First-principles data

Calculations on Ba2Ca2BiAsO in I4mm, tetragonal with r2SCAN+rVV10 and r2SCAN yield a band center of the strongest IR absorption of 277 cm^-1, an IR intensity of the most intense mode of 1564 km/mol, a total integrated IR intensity of 3472 km/mol and a highest LO frequency of the IR-active modes of 344 cm^-1.